Nb4TaIr11 in Ama2 (far pair) was studied in r²SCAN+SOC, where its density of electronic states g(E) within roughly 0.4 eV on either side of the Fermi level equals 0.478 states/eV per atom.
Within DFT (r2SCAN), a S-on-N substitution in GaFe₇N₂ in Fm3̄m (sublattice concentration 1/8) is found to have a density of electronic states g(E) within roughly 0.4 eV on either side of the Fermi level of 0.702 states/eV per atom, a spin polarization near the Fermi level of -56.27 %, a net spin magnetization integrated over the cell of 65.65 Bohr magnetons and a max. atomic spin moment ms of 2.981 Bohr magnetons.
A Sb-on-Sn substitution (site 2 of 3) in Sn₄IrRh₃Ba₂ in P4̄m2 (sublattice concentration 1/16) was studied in DFT-PBEsol, where its density of electronic states g(E) within roughly 0.4 eV on either side of the Fermi level equals 0.613 states/eV per atom.
Within GFN1-xTB (tight binding), Mo₃TiS₂Se₆ in P3m1 (remark: doubtful: it relaxed to a cell whose proportions differ from the given one's by over 8%) is found to have a density of electronic states g(E) within roughly 0.4 eV on either side of the Fermi level of 0.310 states/eV per atom.
Sc2IrAg in P4/mmm was studied in mBEEF, where its density of electronic states g(E) within roughly 0.4 eV on either side of the Fermi level equals 0.569 states/eV per atom.
Within HISS, BiSnAuPd in P3m1 is found to have a density of electronic states g(E) within roughly 0.4 eV on either side of the Fermi level of 0.354 states/eV per atom.
Within DFT-PBEsol, a neutral Mg-on-Cu antisite (site 3 of 3) in Cu₃RhMg₄ in P4/mmm (32-atom host supercell) is found to have a density of electronic states g(E) within roughly 0.4 eV on either side of the Fermi level of 0.396 states/eV per atom.
Within r²SCAN-L, Y₄AsTe₃ in Cmmm is found to have a density of electronic states g(E) within roughly 0.4 eV on either side of the Fermi level of 0.463 states/eV per atom.
A Sb-on-Co substitution in Co₃Si in P6₃/mmc (sublattice concentration 1/18) was studied in DFT (LDA), where its density of electronic states g(E) within roughly 0.4 eV on either side of the Fermi level equals 1.297 states/eV per atom.
Within DFT (r2SCAN), Ga₃Tl₆Zr₂Hf in Fmmm is found to have a density of electronic states g(E) within roughly 0.4 eV on either side of the Fermi level of 0.346 states/eV per atom, a maximum zone-centre vibrational frequency of the computational cell of 170.9 cm^-1 and a ΔH_mix relative to ZrTl₂Ga (I4/mmm) and HfTl₂Ga (I4/mmm) of -0.493 meV atom⁻¹.
Cu3Sn in P63/mmc was studied in DFT (r2SCAN), where its density of electronic states g(E) within roughly 0.4 eV on either side of the Fermi level equals 0.249 states/eV per atom.
Rh₃Co₂RuMoTa in Pm was studied in hybrid DFT (HSE06), where its density of electronic states g(E) within roughly 0.4 eV on either side of the Fermi level equals 0.416 states/eV per atom and its ΔH_mix relative to TaMoRuCo₅ (Amm2) and TaMoRuRh₅ (Amm2) equals 24.07 meV atom⁻¹.
Within DFT-PBEsol, Ca₂Sr₂Si₃GeN₄ in Pm is found to have a density of electronic states g(E) within roughly 0.4 eV on either side of the Fermi level of 0.195 states/eV per atom.
Within r²SCAN+rVV10, Ni₄Mo₃Ta₃Ru₆ in Fmm2 is found to have a density of electronic states g(E) within roughly 0.4 eV on either side of the Fermi level of 0.878 states/eV per atom.
Within DFT (r2SCAN), a Sn-on-Sb substitution (site 2 of 2) in Sc₅Sb₄Bi in Immm (12.5% Sn doping) is found to have a density of electronic states g(E) within roughly 0.4 eV on either side of the Fermi level of 0.214 states/eV per atom.
Al₅Ru₆Ti in C2/m was studied in DFT-PBEsol, where its density of electronic states g(E) within roughly 0.4 eV on either side of the Fermi level equals 0.747 states/eV per atom.
Within DFT (r2SCAN), a neutral Rh-on-Co antisite in TiRhCoZn in F-43m (32-atom cell) is found to have a density of electronic states g(E) within roughly 0.4 eV on either side of the Fermi level of 0.260 states/eV per atom.
Within DFT-PBEsol, a neutral O interstitial in Ga₆CuSr in P4/mmm (32-atom host supercell) is found to have a density of electronic states g(E) within roughly 0.4 eV on either side of the Fermi level of 0.237 states/eV per atom.
Within DFT (r2SCAN), the neutral Bi vacancy in Bi₄Y₅Te in I4/m (30-atom host supercell) is found to have a density of electronic states g(E) within roughly 0.4 eV on either side of the Fermi level of 0.338 states/eV per atom.
Within DFT (r2SCAN), a neutral O interstitial in Sn2Si4CGe5 in R3 (24-atom cell) is found to have a density of electronic states g(E) within roughly 0.4 eV on either side of the Fermi level of 0.083 states/eV per atom.
Ti substituting for Hf (site 3 of 3) in Hf5In in P4/mmm (1 in 20) was studied in HISS, where its density of electronic states g(E) within roughly 0.4 eV on either side of the Fermi level equals 0.650 states/eV per atom.
Within rSCAN, A15 Ta is found to have a density of electronic states g(E) within roughly 0.4 eV on either side of the Fermi level of 0.953 states/eV per atom.
Neutral interstitial Ge in Cu₂Ge in P4/nmm (24-atom host supercell) was studied in WC, where its density of electronic states g(E) within roughly 0.4 eV on either side of the Fermi level equals 0.290 states/eV per atom.
Within hybrid DFT (HSE06), ThCr2Si2-type Co₂NpSi₂ (remark: not the ground state) is found to have a density of electronic states g(E) within roughly 0.4 eV on either side of the Fermi level of 0.342 states/eV per atom, a spin polarization near the Fermi level of 31.87 % and a max. atomic spin moment ms of 3.162 Bohr magnetons.